HfWN2 (P-6m2)
functional: LDA
remark: doubtful: it includes the strain energy of another functional's geometry
E_form: -1.32 eV atom⁻¹

BaSr4Ta2Nb2O15 (P3m1)
functional: PBE
CBM effective mass: 0.80 m₀

Al3GaP2N2 (Cmc2_1)
functional: PBE
remark: doubtful: the gap is so narrow that the bands may be inverted
orientationally averaged effective hole mass (harmonic average): 0.478 m₀

BiTaTe4 (Pmn2_1), (100) slab, thickness t = 3.9 Å
functional: PBEsol
electron affinity χ: 3.71 eV

Hf3Rh3SiGe2 (P-6)
functional: PBEsol
DOS within ~0.4 eV of EF: 0.550 states/eV per atom

CuTaS3 (Pnma), W_{Ta}, on 1 of 8 sublattice sites
functional: r2SCAN
unit-cell edge length a: 9.585 angstrom
cell length b: 3.484 angstrom
unit-cell edge length c: 11.85 angstrom
mean distance between the dopant and its 8 nearest neighbours: 2.528 angstrom
lattice volume change on a per-atom basis: -0.829 %

PbSO3 (P21/m), (010) surface, 5.3 Å film
functional: PET-OMat-S (machine-learned potential)
surface formation energy: 0.26 J/m2

hexagonal-diamond Ge, (10-10) slab, H-passivated thin film, t = 6.9 Å
functional: HSE06
computed lowest direct band-gap energy E_dir: 1.693 eV

AgCuAu3Sn3 (Pm), V_{Au}^0 (site 3 of 3), 32-site supercell, all Δμ = 0 relative to the elemental phases
functional: PBE
defect formation enthalpy ΔHf: 0.87 eV

PtNiGeSi (P2_1/m), (010) slab, thickness t = 3.6 Å
functional: PBEsol
remark: doubtful: it includes the strain energy of another functional's geometry
surface formation energy: 1.25 J/m2

IrCoAl2 (Fm-3m), (110) slab, thickness t = 4.1 Å
functional: PET-OMat-S (machine-learned potential)
surface formation energy: 2.03 J/m2

GaSb, (110) slab, thickness t = 13.0 Å
functional: r2SCAN+D3(BJ)
remark: doubtful: it includes the strain energy of another functional's geometry
surface formation energy: 0.70 J/m2

TiSiO4 (Cmmm), (100) slab, thickness t = 15.6 Å
functional: PBEsol
computed band gap: 0.92 eV

Ga4Al2As3P3 (P1)
functional: MS2
remark: doubtful: it includes the strain energy of another functional's geometry
E_form: -0.46 eV atom⁻¹

KLaTi2O6 (Amm2), neutral Ti vacancy, 40-atom cell
functional: r2SCAN+D3(BJ)-ATM
remark: doubtful: the moment doesn't fit the electron count, so bands are partly filled on this k-mesh
computed largest gap near EF: 1.403 eV
computed electronic gap between occupied and empty levels: 0.000 eV

Au5CuSn6 (R-3)
functional: r2SCAN
DOS within ~0.4 eV of EF: 0.345 states/eV per atom

YAgTi2O6 (Pmn21)
functional: MACE-MPA-0 (machine-learned potential)
V/N: 11.6 Å^3/atom

Al3Ga3As2P4 (Cm)
functional: WC
remark: doubtful
CBM effective mass: 0.34 m₀

Hf4Sn2SiGeO16 (Pmmm)
functional: SevenNet-0+D3(BJ) (machine-learned potential)
Voigt–Reuss–Hill shear modulus: 95.02 GPa
Young's modulus (Voigt–Reuss–Hill average): 247.8 GPa
maximum phonon frequency at Γ (simulation cell): 777.8 cm-1
ΔE_mix vs. Immm Hf2SnSiO8 and Immm Hf2SnGeO8: 2.076 meV atom⁻¹
νH: 0.304
isotropic aggregate VP: 6.549 km s⁻¹

SnGe3SSe3 (R3m)
functional: r2SCAN
unit-cell edge length a: 3.936 angstrom
unit-cell edge length c: 43.16 angstrom

CrF2 (P2_1/c), Mn_{Cr}, doped at 1 in 12, biaxially strained by -1.2% in the (100) plane
functional: PBEsol
total spin moment per cell: 49 Bohr magnetons
largest local magnetic moment (spin contribution): 4.070 Bohr magnetons

KLi3Nb4O12 (R3)
functional: PBEsol
remark: doubtful
orientationally averaged effective hole mass (harmonic average): 2.884 m₀

RuCo5Ni (Cm)
functional: PBE
net magnetization: 1.24 Bohr magnetons per atom

ScNbS4 (P2/m)
functional: PET-OMat-S (machine-learned potential)
remark: doubtful: it includes the strain energy of another functional's geometry
E_form: -1.22 eV atom⁻¹